compound  space group  functional  result
LiPaSb2S6  R3  r2SCAN+rVV10  mean Bader charge (Li) 0.91 e; mean Bader charge (Pa) 2.33 e; mean Bader charge (Sb) 1.32 e; mean Bader charge (S) -0.98 e
Mg2Ag3Ga3  Pmmm  r2SCAN  mean Bader charge (Mg) 1.59 e; mean Bader charge (Ag) -0.63 e; mean Bader charge (Ga) -0.43 e
orthorhombic Ba2GdCu3O7  -  r2SCAN  mean Bader charge (Ba) 1.56 e; mean Bader charge (Gd) 2.16 e; mean Bader charge (Cu) 1.11 e; mean Bader charge (O) -1.23 e
Ba2RhSb  Amm2  r2SCAN+rVV10  mean Bader charge (Ba) 1.15 e; mean Bader charge (Rh) -1.19 e; mean Bader charge (Sb) -1.11 e
AcH2At  P-3m1  r2SCAN+rVV10  mean Bader charge (Ac) 1.98 e; mean Bader charge (H) -0.68 e; mean Bader charge (At) -0.62 e
C15H10CsNO4  P21  r2SCAN+rVV10  mean Bader charge (Cs) 0.91 e; mean Bader charge (C) 0.32 e; mean Bader charge (O) -1.26 e; mean Bader charge (N) -1.25 e; mean Bader charge (H) 0.06 e
LaIrCuSi2  I-4m2  r2SCAN  mean Bader charge (La) 1.54 e; mean Bader charge (Ir) -1.65 e; mean Bader charge (Cu) -0.11 e; mean Bader charge (Si) 0.11 e
Sc2Ni2Rh4B  I4/mmm  r2SCAN  mean Bader charge (Sc) 1.62 e; mean Bader charge (Ni) -0.18 e; mean Bader charge (Rh) -0.72 e; mean Bader charge (B) 0.00 e
NaTi2(AsO4)3  R-3c  r2SCAN  mean Bader charge (Na) 0.91 e; mean Bader charge (Ti) 2.45 e; mean Bader charge (As) 2.93 e; mean Bader charge (O) -1.22 e
Sr4Mg3  I4/mmm  r2SCAN  mean Bader charge (Sr) 0.91 e; mean Bader charge (Mg) -1.21 e
Mg14CrAl  P-6m2  r2SCAN  mean Bader charge (Mg) 0.62 e; mean Bader charge (Cr) -3.86 e; mean Bader charge (Al) -3.24 e
RbCl4F  C2/c  r2SCAN+rVV10  mean Bader charge (Rb) 0.89 e; mean Bader charge (Cl) -0.07 e; mean Bader charge (F) -0.63 e
YbPtSn  P-62m  r2SCAN  mean Bader charge (Yb) 1.45 e; mean Bader charge (Pt) -1.59 e; mean Bader charge (Sn) 0.13 e
Ba6RhPtAg  P-31c  r2SCAN  mean Bader charge (Ba) 0.88 e; mean Bader charge (Rh) -1.92 e; mean Bader charge (Pt) -1.80 e; mean Bader charge (Ag) -1.48 e
KNb2PS10  Pca21  r2SCAN+rVV10  mean Bader charge (K) 0.87 e; mean Bader charge (Nb) 1.72 e; mean Bader charge (P) 1.70 e; mean Bader charge (S) -0.60 e
C20H34N4O8Pd  P-1  r2SCAN+rVV10  mean Bader charge (N) -0.20 e; mean Bader charge (H) 0.02 e; mean Bader charge (Pd) 1.00 e; mean Bader charge (C) 0.22 e; mean Bader charge (O) -0.69 e
Tl2InAlF6  R-3  r2SCAN  mean Bader charge (Tl) 0.86 e; mean Bader charge (In) 0.97 e; mean Bader charge (Al) 2.63 e; mean Bader charge (F) -0.89 e
LiSn(CO3)(PO4)  P21/m  r2SCAN  mean Bader charge (Li) 0.92 e; mean Bader charge (Sn) 2.71 e; mean Bader charge (C) 2.32 e; mean Bader charge (P) 3.91 e; mean Bader charge (O) -1.41 e
Sr3In2P4  Pnnm  r2SCAN+rVV10  mean Bader charge (Sr) 1.44 e; mean Bader charge (In) 0.80 e; mean Bader charge (P) -1.48 e
TiTa3C4  Pm-3m  r2SCAN  mean Bader charge (Ti) 1.75 e; mean Bader charge (Ta) 2.04 e; mean Bader charge (C) -1.97 e
C13H13N  P21  r2SCAN+rVV10  mean Bader charge (C) 0.07 e; mean Bader charge (H) 0.03 e; mean Bader charge (N) -1.29 e
La2RhPd  C2/m  r2SCAN  mean Bader charge (La) 1.34 e; mean Bader charge (Rh) -1.43 e; mean Bader charge (Pd) -1.24 e
K3BiTe3  P213  r2SCAN+rVV10  mean Bader charge (K) 0.79 e; mean Bader charge (Bi) 0.61 e; mean Bader charge (Te) -0.99 e
ScAg4Sn  P6/mmm  r2SCAN  mean Bader charge (Sc) 1.56 e; mean Bader charge (Ag) -0.32 e; mean Bader charge (Sn) -0.27 e
YScI6  C2  r2SCAN+rVV10  mean Bader charge (Y) 1.97 e; mean Bader charge (Sc) 1.81 e; mean Bader charge (I) -0.63 e
NaPt2Ga2  P4/mbm  r2SCAN  mean Bader charge (Na) 0.81 e; mean Bader charge (Pt) -1.05 e; mean Bader charge (Ga) 0.65 e
Ti13Co8Al9  R3m  r2SCAN  mean Bader charge (Ti) 1.14 e; mean Bader charge (Co) -2.97 e; mean Bader charge (Al) 0.99 e
TiRh2Cu  Pmmn  r2SCAN  mean Bader charge (Ti) 1.54 e; mean Bader charge (Rh) -0.78 e; mean Bader charge (Cu) 0.02 e
ordered Ba0.5Sr1.5Si  Pmc21  r2SCAN  mean Bader charge (Ba) 1.12 e; mean Bader charge (Sr) 1.26 e; mean Bader charge (Si) -2.45 e
Rb4LiNp3O12  I4/mmm  r2SCAN+U  mean Bader charge (Rb) 0.86 e; mean Bader charge (Li) 0.94 e; mean Bader charge (Np) 2.86 e; mean Bader charge (O) -1.08 e
V6Cr5Si  Immm  r2SCAN  mean Bader charge (V) 0.54 e; mean Bader charge (Cr) -0.39 e; mean Bader charge (Si) -1.31 e
Pd2PtSi  Fmmm  r2SCAN  mean Bader charge (Pd) -0.22 e; mean Bader charge (Pt) -0.80 e; mean Bader charge (Si) 1.24 e